Computed values

- Hf0.5Zr0.5O2 in the monoclinic P21/c phase with cation-site fractions of 6.25% Gd and 6.25% Sc and a compensating O-site vacancy fraction of 3.12%, stress-free, Hf14Zr14Gd2Sc2O62 SQS supercell, one configuration: r2SCAN+rVV10 β 99.4 °, cell volume per cation 35.25 Å³
- gaseous CH3F, name: fluoromethane: ωB97X-D3(BJ) C Hirshfeld charge -0.01 e, q_Hirshfeld per H atom 0.05 e, F Hirshfeld charge -0.14 e
- amorphous In-Ga-Zn oxide (In:Ga:Zn = 2:1:1), O atom (bonded to 2 In, 1 Ga and 1 Zn; 3.02 Å from the defect) at an O vacancy (charge 0; the missing O was bonded to 3 In and 1 Ga; nearest metals In at 1.5 Å, In at 1.9 Å, Ga at 2.4 Å, In at 2.8 Å and Zn at 3.2 Å): HSE06 on r2SCAN geometries (remark: such values missed their lab check; a learned potential made the glass; includes a lasting rearrangement of the glass) ¹⁷O C_Q 2.26 MHz
- Si(100)-(2×1), with one H on each dimer atom, etch step (*Si)2Si(OH)2 + H2O(g) + H2O(g) → (*Si)Si(OH)3 + *SiH + H2O(g) (H2O breaking the Si-Si back bond, with a second H2O as the proton's relay; once the site has reacted with 1 H2O), 1.18 nm² cell: HSE06-D3(BJ)//r2SCAN+rVV10 with a CCSD(T) cluster correction (remark: not checked against measurements) total adsorption energy of both molecules before reaction, negative if bound -0.95 eV, ΔE_rxn (separated reactants → separated products) -0.88 eV, ΔE_rxn (separated reactants → adsorbed products, before desorption) -1.11 eV, desorption energy of the product molecule 0.23 eV
- ZnInGaO4 (R3m), F on O's site, on the 3a site with 1 Ga + 3 Zn neighbours at a mean 1.98 Å: DD-RSH-CAM + a hydrogenic model with r2SCAN's band mass (remark: the host's gap may be too wide; this method missed its lab check) donor level (0/+) above Ev 4.44 eV, donor level (0/+) below Ec 0.03 eV
- clean Ru(0001), reaction RuCp2 → C10H9Ru* + H* (by C-H scission; RuCp2 = bis(cyclopentadienyl)ruthenium) at a full inhibitor layer of bis(dimethylamino)dimethylsilane (bound by SiMe2(NMe2)2 → SiC6H17N2* + ½ H2; 1.9 per nm²), 1.57 nm² supercell: r2SCAN+rVV10 (remark: an unconfirmed saddle; the inhibitors move aside, over an unknown barrier) transition-state Bader charge of the reacting Ru atom 0.08 e, transition-state Bader charge of the reacting C atom -0.28 e, transition-state Bader charge of the reacting H atom -0.03 e
- Pca2₁ Hf0.5Zr0.5O2 with Ca on 6.25% and W on 6.25% of the cation sites, unstressed, one Hf14Zr14Ca2W2O64 SQS, uniform polarization inversion, SA-type oxygen displacement across the cation planes, Pbcm structure on the path: DFT (r2SCAN) (remark: not checked against measurements) polarization switching barrier 146.9 meV per formula unit, E_reversed − E_initial (dopants fixed in place) 1.6 meV per formula unit, spontaneous polarization Ps (half the switched charge along c) 69.3 μC/cm2
- gas-phase dissociation AsMe⁻ → As + CH3⁻: ωB97M-V//ωB97X-D3(BJ) (remark: not checked against measurements) dissociation energy at 0 K 3.07 eV
- amorphous SiO2 bearing 4.1 silicon-bound CH3 groups per square nanometer, surface C atom (bonded to 3 H, and to F of the adsorbate; 2.6 Å below the adsorbate-free surface's top heavy atom) beside reacted F2 (split into F (on Si) and CH3F (with CH3 from the slab, with no bond to the surface)), adsorbed at a surface density of 0.69 × 10¹⁴ per cm²: r2SCAN+rVV10 (remark: one small patch, and a learned potential made the glass; other products may be lower) C-H bond distance 1.09 angstrom, length of the C-F bond to the adsorbed species 1.39 angstrom
- Sc3RuC4 (Immm), r2SCAN structure, axes a < b < c: LAK + Boltzmann transport with a constant relaxation time (remark: the same calculation in r2SCAN missed its lab check on Hall coefficients for a constant mean free path; the lattice has imaginary phonons at 295 K in one or more functionals; the mean Hall coefficient's sign depends on the scattering that is assumed; so anisotropic that a polycrystal's value can lie far from the mean) normal Hall coefficient at 295 K (low field along a, negative for n-type conduction) 2.05 ×10⁻¹⁰ m³/C, weak-field ordinary Hall coefficient at 295 K with the magnetic field along the b axis 7.97 ×10⁻¹⁰ m³/C, low-field ordinary Hall coefficient RH at 295 K for B ∥ c 1.07 ×10⁻¹⁰ m³/C, direction-averaged ordinary low-field Hall coefficient RH at 295 K (negative for electrons) 3.70 ×10⁻¹⁰ m³/C
- wurtzite AlN with 8.33% Er on the cation sublattice, stress-free, Al44Er4N48 SQS supercell, one configuration: r2SCAN+rVV10 (remark: not checked against measurements) a 3.163 angstrom, cell length c 5.018 angstrom
- gaseous RhMeF2, name: difluoro(methyl)rhodium: CCSD(T)//ωB97X-D3(BJ) (remark: not checked against measurements) IP_vert 10.18 eV, adiabatic IE 9.98 eV, vertical first electron affinity 2.48 eV, EA (adiabatic) 2.74 eV, vertical photodetachment energy of the anion 3.00 eV